First-principles data

Crystal	Symmetry	System	Method	V/N [Å^3/atom]
Na₂CN₂ (sodium carbodiimide)	C2/m, monoclinic	+2% biaxial strain in the (001) plane	PET-OMat-S (machine-learned potential)	14